Task: estimate the optB88-vdW result for a neutral Te vacancy defect (Vac(Te)) (site 2 of 2) in Ge3 Pt1 Te4 Y8 in R-3m, no. 166 (cell size N_atoms = 32).
Answer: N(E) within ~0.4 eV of EF 0.518 states/eV per atom

Q: What does PBEsol+DMFT give for Al1 Mn1 Pt1(11-20) in P6_3/mmc, no. 194 (t_film = 4.3 Å)?
A: The largest long-lived d-shell local moment in the paramagnetic state is 3.741 Bohr magnetons and the max. d-shell μ_inst is 3.853 Bohr magnetons.

Q: What does r2SCAN+D3(BJ) give for Te at the Ge position (Te(Ge)) in thortveitite-type scandium digermanate (1-in-6 replacement) (remark: doubtful: the cell isn't fully relaxed)?
A: The substitution energy is 3.88 eV.

Task: estimate the DFT-r2SCAN result for Cd substituting for In in Pd2InGa in P4/mmm (1 in 8).
Answer: cell parameter a 3.073 Å, lattice constant c 6.758 Å, mean distance between the dopant and its 14 nearest neighbours 3.011 Å and per-atom volume change ΔV/V0 -0.279 %

Task: estimate the DFT (LDA) result for Ga substituting for Sb in Au3Sb2 in Ibam (1 in 12) (remark: doubtful: it includes the strain energy of another functional's geometry).
Answer: substitution energy -0.40 eV

Task: estimate the DFT-PBEsol result for Cd2 Hg1 S1 Se2(11-20) in P3m1, no. 156 (t_film = 10.6 Å).
Answer: ionization potential 5.58 eV

Task: estimate the PET-MAD-S 1.6 (machine-learned potential) result for a neutral B interstitial defect (B(i)) in Cu1 Mg1 Pd2 in P4/mmm, no. 123 (relative to the pure elements, supercell of 32 atoms) (remark: doubtful: it relaxed to a cell whose proportions differ from the given one's by over 8%).
Answer: E_f -0.21 eV

Task: estimate the r2SCAN+rVV10 result for Ti at the Al position (Ti(Al)) in chalcopyrite silver aluminum ditelluride (1-in-8 replacement).
Answer: net spin magnetisation per cell 1 Bohr magnetons and largest on-site spin moment 0.959 Bohr magnetons